Simulation summary

With SCAN+rVV10, we obtain for the (010) surface of Ga5PAs3Sb in Imm2 (4.0 Å film) an IP of 4.92 eV.

Calculations on a neutral V_O center in potassium dithiomolybdate in C2/c, no. 15 (28-atom supercell) with HSE06 yield an average nearest-neighbor outward relaxation at the defect site of 0.219 Å and a greatest distance moved by any host atom of 1.367 Å.

Calculations on a neutral P_In center in InGa3P3As in Amm2, no. 38 (32-atom supercell) with revPBE0 (remark: doubtful) yield a calculated largest energy gap near the Fermi level of 1.006 eV.

With MACE-MPA-0 (machine-learned potential), we obtain for the (10-10) surface plane of AlGeO3 in P-31m, no. 162 (film 8.4 angstroms in thickness) a surface energy of 1.01 J/m^2.

With MS-B86bl, we obtain for the (10-11) surface plane of Ca4Pt3 in R-3m, no. 166 (film 8.3 angstroms in thickness) a vacuum work function of 2.26 eV.

With GAM, we obtain for Ca substituting for Co in Co in Fm-3m (1 in 27) a mean density of states in a window of roughly ±0.4 eV centred on EF of 1.093 states/eV per atom, an electron spin polarization in an energy window around EF of -76.61 % and a largest local spin magnetic moment μ_spin of 1.895 Bohr magnetons.

With PET-OMAD-S (machine-learned potential), we obtain for the (100) surface plane of Ti2W2CN in I-4m2, no. 119 (film 4.2 angstroms in thickness) a surface energy of 2.25 J/m^2.

Calculations on a neutral Ta vacancy (site 4 of 5) in Ta11Ru in C2/m (24-atom cell, Ta-rich) with mBEEF (remark: doubtful: it includes the strain energy of another functional's geometry) yield an energy of formation of 3.93 eV.